Calculated properties

ScNi₅Al₄ [P4/mmm, #123]; GGA-PBEsol; density of states within about 0.2 eV of the Fermi energy 0.504 states/eV per atom
Ta₃VW₄ [Cmmm, #65]; OFR2; density of states within about 0.2 eV of the Fermi energy 0.828 states/eV per atom
Mn₅Si [Cmmm, #65]; PBEsol+SOC; density of states within about 0.2 eV of the Fermi energy 1.208 states/eV per atom; maximum local spin moment 2.207 μB; highest atom-resolved orbital moment m_L in absolute value 0.007 μB
PtRu₃ [Pm-3m, #221]; TPSS; density of states within about 0.2 eV of the Fermi energy 1.016 states/eV per atom; average v_F 6.031 10⁵ m/s
TiS [P6₃/mmc, #194]; vdW-DF-cx; density of states within about 0.2 eV of the Fermi energy 0.589 states/eV per atom; average v_F 2.715 10⁵ m/s
TiCoSi [P-62m, #189]; LDA (remark: doubtful: the average over energy may be far from the value at the Fermi level itself, and can even change the other way); density of states within about 0.2 eV of the Fermi energy 0.723 states/eV per atom
MoPt₂Co [P4/mmm, #123]; r²SCAN; density of states within about 0.2 eV of the Fermi energy 0.555 states/eV per atom; average v_F 4.850 10⁵ m/s; spin polarization near the Fermi level -36.02 %; maximum local spin moment 2.215 μB
TaAgAl [I4mm]; SOGGA; density of states within about 0.2 eV of the Fermi energy 0.484 states/eV per atom; average v_F 4.030 10⁵ m/s; unscreened plasma energy averaged over polarisation directions 4.139 eV; in-plane Drude plasma frequency 4.361 eV; ħω_p,c 3.655 eV; direction-averaged ρλ 14.93 10⁻¹⁶ Ω m²